DFT results

Formula & System & Method & ⁶⁹Ga nuclear quadrupole coupling eQV_zz/h [MHz] & EFG asymmetry (Vxx − Vyy)/Vzz & Voronoi spin population of the atom [electrons] & s contribution to the site's PAW-sphere spin magnetisation [electrons] & l = 1 component of the spin population in the atom's PAW sphere [electrons] & d-orbital spin population in the atom's PAW sphere [electrons] \\
\hline
gallium nitride & Zn at the Ga position (Zn_Ga), charge 0, spin 1/2, about Cs symmetry, nucleus: Ga with 4 N at 1.92 to 1.96 Å, 3.28 Å from the atom with the most spin & HSE06 hybrid DFT & -7.44 & 0.00 & -0.001 & -0.001 & 0.001 & 0.001 \\